Calculated properties

Formula & Space group & System & Theory & Remark & Result \\
\hline
rhombohedral Al7P4Sb3 & R3, #146 & neutral aluminum vacancy (site 1 of 3), 42-atom cell, from the pure elements & MACE-MPA-0+D3(BJ) (machine-learned potential) & - & defect formation energy 3.0 eV \\
tetragonal Mg2TiGa & P4/mmm, #123 & - & MS-PBEl & - & density of states within about 0.4 eV of the Fermi level 0.544 states/eV per atom \\
monoclinic Sc4SbTe3S & Cm, #8 & - & HSE06 & - & theoretical band gap 0.0 eV \\
W & Pm-3n & Li substituting for W (12-fold site), 1 in 32 & MS2 & - & density of states within about 0.4 eV of the Fermi level 0.462 states/eV per atom \\
monoclinic Hf3Rh2NiGa2Al & Cm, #8 & neutral nitrogen at an interstitial site, 27-atom cell, from the pure elements & SG4 & doubtful: it includes the strain energy of another functional's geometry & defect formation energy -1.0 eV \\
orthorhombic Ti3VO8(010) surface & Immm, #71 & 9.7 Å film & r²SCAN & - & net moment 0.1 μB/atom \\
tetragonal Ni4Cu & I4/mmm, #139 & - & MACE-MPA-0 (machine-learned potential) & - & bulk modulus 188 GPa \\
tetragonal CaLa2Cu3 & P4/mmm, #123 & - & r²SCAN & - & volume 24 Å³/atom \\
tetragonal iridium(IV) oxide & P4_2/mnm, #136 & iridium-site platinum, 1 in 8 & r²SCAN & - & density of states within about 0.4 eV of the Fermi level 0.451 states/eV per atom \\
tetragonal BeNaAgSiSe4 & I-4, #82 & - & PBEsol & - & energy of formation -0.6 eV/atom \\
monoclinic KP2BiSe6 & P2_1, #4 & bismuth-site germanium, 1 in 4 & LDA & doubtful: it includes the strain energy of another functional's geometry & substitution energy 1.5 eV \\
hexagonal Ti3Co2Au3(10-10) surface & P-62m, #189 & 5.9 Å film & HSE06 & - & density of states within about 0.2 eV of the Fermi level 0.553 states/eV per atom \\
tetragonal Hf4TaNb3N4 & I4mm, #107 & - & SG4 & - & energy of formation -1.2 eV/atom \\
tetragonal Mn4CuAl5(110) surface & P4/mmm, #123 & 7.8 Å film & HSE06 & doubtful: it includes the strain energy of another functional's geometry & surface energy 1.3 J/m2 \\
triclinic Ag2HgGeTeS3 & P1, #1 & - & HSE06 & - & theoretical band gap 1.4 eV \\
zircon-type hafnium(IV) silicate & - & silicon-site silver, 1 in 6 & r²SCAN & - & net spin moment of the cell 1 μB; largest spin moment on one atom 0.307 μB \\
orthorhombic ZrSi2C3 & Pmm2, #25 & neutral carbon-on-silicon antisite (site 3 of 3), 24-atom cell, from the pure elements & OFR2 & doubtful: it includes the strain energy of another functional's geometry & defect formation energy 4.7 eV \\
Hf2ZrRu3Ge2Si & Amm2 & - & PBEsol & - & volume 16 Å³/atom \\
monoclinic Y3Sc2InN6 & Cm, #8 & yttrium-site lead (site 2 of 3), 1 in 6 & PBEsol & - & substitution energy 5.9 eV \\
orthorhombic lanthanum orthotantalate & - & tantalum-site cobalt, 1 in 4 & optB88-vdW & - & net spin moment of the cell 2 μB; largest spin moment on one atom 1.197 μB \\
Ag4Cu5 & Cm & - & r²SCAN & - & density of states within about 0.4 eV of the Fermi level 0.283 states/eV per atom \\
monoclinic RuSeTe(010) surface & P2_1/c, #14 & 12.3 Å film & r²SCAN & - & theoretical smallest direct gap 0.543 eV \\
orthorhombic Mg2Cd3STe4 & Imm2, #44 & - & SevenNet-0 (machine-learned potential) & - & bulk modulus 36 GPa \\
In2Ga4Te3S3 & - & I substituting for Te (next to 3 Ga) in a sheet, 1 in 9 & HSE06 & doubtful: the k-mesh, or the interpolation on it, may be too coarse & work function 4.1 eV \\